Ca2Pd2AgAu5 in P4/mbm; DFT (r2SCAN); nearest neighbours (Ca–Pd) 2.72 Å; nearest neighbours (Pd–Au) 2.72 Å; nearest neighbours (Ag–Au) 2.92 Å
Pd2Ag2Bi in C2/m; DFT (r2SCAN); reflectance (450 nm) 51 %; reflectance (550 nm) 58 %; reflectance (633 nm) 59 %; reflectance (650 nm) 60 %
Ti4AuIn in Cmmm; DFT (r2SCAN); field gradient Vzz (In) -14.3 ×10²¹ V/m²; field gradient's asymmetry (In) 0.03; quadrupole coupling size (In) 266 MHz; highest NQR line (In) 44.4 MHz
La3Rh4Al2 in C2/m; DFT (r2SCAN); volume 21 Å³ per atom
SrIr12B6 in R-3m; DFT (r2SCAN); absorption of a small sphere in water (400 to 700 nm) 12 μm²/μm³; absorption of a small sphere in water (700 to 1350 nm) 4.2 μm²/μm³
Ba2Cd3In in Cm; DFT (r2SCAN); states at the Fermi level 0.62 per eV per atom
Na3LiWO5 in P-1; hybrid DFT (HSE06); theoretical band gap 5.0 eV
RbPrSe2 in R-3m; r2SCAN+rVV10; mean Bader basin volume (Rb) 28.7 Å³; mean Bader basin volume (Pr) 21.0 Å³; mean Bader basin volume (Se) 40.6 Å³
SrAu3Ga5 in Cmcm; DFT (r2SCAN); states at the Fermi level 0.26 per eV per atom
Pd2TeSe3 in C2/m; r2SCAN+rVV10; electrons per atom (filled shells, Pd 4d) 8.9; band centre from the Fermi level (filled shells, Pd 4d) -3.90 eV; electrons per atom (filled shells, Te 5s) 1.9; band centre from the Fermi level (filled shells, Te 5s) -11.70 eV; electrons per atom (filled shells, Te 5p) 3.9; band centre from the Fermi level (filled shells, Te 5p) -3.64 eV
Gd2GeB2O8 in Pbcn; DFT (r2SCAN); field gradient Vzz (Gd) 21.2 ×10²¹ V/m²; field gradient's asymmetry (Gd) 0.48; quadrupole coupling size (Gd) 652 MHz; highest NQR line (Gd) 338 MHz; field gradient Vzz (Ge) -5.75 ×10²¹ V/m²; field gradient's asymmetry (Ge) 0.37
SrCa2LaCo in P4/mmm; DFT (r2SCAN); mean spins with what they induce (Co) 0.58 μB
Cr3Rh in Pm-3n; DFT (r2SCAN); plasma frequency 2.24 eV; rms Fermi velocity 1.56 ×10⁵ m/s; resistivity times mean free path 16.2 ×10⁻¹⁶ Ω m²
Sc3Cu4Si4 in Immm; DFT (r2SCAN); resistivity times mean free path along worst axis 49.5 ×10⁻¹⁶ Ω m²
Ag2InAlTe4 in I-4; r2SCAN+rVV10; electron effective mass 0.12 electron masses
A-site-ordered spinel CuInCr4S8; DFT (r2SCAN); field gradient Vzz (Cu) 0.37 ×10²¹ V/m²; field gradient's asymmetry (Cu) 0.00; quadrupole coupling size (Cu) 1.97 MHz; highest NQR line (Cu) 0.983 MHz; field gradient Vzz (In) 0.44 ×10²¹ V/m²; field gradient's asymmetry (In) 0.00